Simulation summary

DFT (r2SCAN) run on HfTa2CN2 (P3m1, trigonal) finished: ρ = 14.41 g/cm3, ⟨d_NN⟩ = 2.213 angstrom, cell parameter a = 3.161 angstrom, c = 7.730 angstrom, average nearest-neighbor distance at the 6-coordinate Ta site = 2.219 angstrom
DFT (PBE) run on AgIn (P3m1) (remark: doubtful: the k-mesh, or the interpolation on it, may be too coarse) finished: D(E) averaged from about 0.2 eV below to about 0.2 eV above E_F = 0.340 states/eV per atom